[PBEsol (partly with r2SCAN force constants) + T-matrix and Boltzmann transport] ZnInGaO4 (indium gallium zinc oxide) in R3m, no. 160, Sn_Ga defect, ordered approximant, net defect charge +1 e, 1×10²⁶ defects/m³, e-ph scattering omitted (remark: the same calculation in r2SCAN missed its lab check on dopants that give free carriers; the real, disordered material conducts heat much less well): mean rate of pure mass-difference scattering of phonons by defects at 1.5 THz = 0.34 ns⁻¹
[r2SCAN + T-matrix and Boltzmann transport] monoclinic gallium(III) oxide, Mn_Ga defect, octahedral Ga site, neutral charge state with 4 unpaired electrons, defect concentration 1×10²⁰ cm⁻³ (remark: this method missed its lab check; leaves out scattering by the defect's spin or reorientation; the longest shear waves are probably too slow): mean rate of pure mass-difference scattering of phonons by defects at 1 THz = 0.0036 ns⁻¹
[PBEsol (partly with r2SCAN force constants) + T-matrix and Boltzmann transport] ZnTe (zinc telluride) in F-43m, no. 216, C_Zn defect, neutral point defects, number density 1·10²⁰ cm⁻³ (remark: the same calculation in r2SCAN missed its lab check; from a small supercell, whose images affect the defect strongly): mean rate of pure mass-difference scattering of phonons by defects at 0.5 THz = 0.017 ns⁻¹, mean rate of pure mass-difference scattering of phonons by defects at 1 THz = 0.41 ns⁻¹, mean rate of pure mass-difference scattering of phonons by defects at 1.5 THz = 5.1 ns⁻¹, mean rate of pure mass-difference scattering of phonons by defects at 2 THz = 17 ns⁻¹